{"compound": "Cs2BeBr4", "space_group": "P21/m", "method": "r2SCAN+rVV10", "shortest Be–Br bond length [angstrom]": 2.18, "shortest Cs–Br bond length [angstrom]": 3.50}
{"compound": "Y5AgS8", "space_group": "I-4", "method": "r²SCAN", "ratio of bulk to shear moduli (K/G)": 2.61, "v_l [km s⁻¹]": 4.68, "speed of sound (transverse waves) [km s⁻¹]": 2.36, "average sound speed v_avg [km s⁻¹]": 2.65, "Debye characteristic temperature [K]": 286, "glass limit of κ_lat [W m⁻¹ K⁻¹]": 0.69}
{"compound": "HfGa2Al8", "space_group": "#71", "method": "r²SCAN", "shortest Ga–Al bond length [angstrom]": 2.63, "first-neighbor distance r(Al–Al) [angstrom]": 2.77, "shortest Hf–Al bond length [angstrom]": 2.83}
{"compound": "Cu2ZnSiS4", "space_group": "Pc", "method": "r²SCAN", "number of 3d electrons per copper atom in filled states": 9.8, "occupied Cu 3d band center relative to the valence band maximum [eV]": -1.62, "number of 3d electrons per zinc atom in filled states": 10, "occupied Zn 3d band center relative to the valence band maximum [eV]": -7.32, "number of 3p electrons per silicon atom in filled states": 2.2, "number of 3p electrons per sulfur atom in filled states": 4.9}
{"compound": "C3H6NNaO4", "space_group": "P21/c", "method": "r2SCAN+rVV10 shifted to the HSE06 gap", "long-wavelength index of refraction": 1.65, "electronic dielectric constant": 2.72, "optical constant n at 589 nm": 1.67, "birefringence in the long-wavelength limit": 0.316, "birefringence at 589 nm": 0.353, "Abbe's number": 33}
{"compound": "Ca2NiSn6", "space_group": "#38", "method": "r²SCAN", "bare conduction-electron plasma energy E_p [eV]": 4.59, "smallest eigenvalue of the unscreened plasma frequency tensor [eV]": 2.24, "lowest bulk plasmon energy [eV]": 13.40, "−ε′/ε″ (633 nm)": 0.11, "α_s (opaque sample) [%]": 38, "luminous transmittance of a 10 nm thick film [%]": 24}
{"compound": "YRh5InAs2", "space_group": "P4/mmm", "method": "r²SCAN", "Drude plasma frequency [eV]": 3.14, "rms band velocity at the Fermi level [×10⁵ m/s]": 3.32, "ρ_0 × λ [×10⁻¹⁶ Ω m²]": 18.3, "min. plasma freq. [eV]": 2.71, "largest principal value of ω_p [eV]": 3.33, "ρ_0λ along the best axis [×10⁻¹⁶ Ω m²]": 15.1}
{"compound": "Y3Mn2Ni7", "space_group": "#166", "method": "r²SCAN", "elastic constant C11 [GPa]": 203, "elastic constant C12 [GPa]": 76.9, "elastic constant C13 [GPa]": 85.3, "elastic constant C33 [GPa]": 232, "elastic constant C44 [GPa]": 47.5, "elastic constant C14 [GPa]": 8.9}
{"compound": "BaAg2Ga6", "space_group": "#71", "method": "r²SCAN", "barium electric field gradient (V_zz) [×10²¹ V/m²]": -5.55, "electric field gradient asymmetry η at the barium nucleus": 0.46, "unsigned quadrupole coupling constant (QCC) of Ba [MHz]": 31.7, "highest NQR transition frequency for Ba [MHz]": 16.4, "silver electric field gradient (V_zz) [×10²¹ V/m²]": -4.82, "electric field gradient asymmetry η at the silver nucleus": 0.55}
{"compound": "Tl2BaMoBr8", "space_group": "#10", "method": "r2SCAN+U+rVV10", "shortest Mo–Br bond length [angstrom]": 2.57, "shortest Tl–Br bond length [angstrom]": 3.11, "shortest Ba–Br bond length [angstrom]": 3.24}
{"compound": "Eu2SnBr6", "space_group": "#166", "method": "r2SCAN+rVV10", "number of 5d electrons per europium atom in filled states": 1.2, "number of 4f electrons per europium atom in filled states": 7.0, "occupied Eu 4f band centre relative to E_F [eV]": -0.20, "number of 5s electrons per tin atom in filled states": 2.0, "occupied Sn 5s band centre relative to E_F [eV]": -7.12, "number of 5p electrons per tin atom in filled states": 1.4}
{"compound": "Ac4Re6O19", "space_group": "#197", "method": "r²SCAN", "magnetization M [μ_B/atom]": 0.00}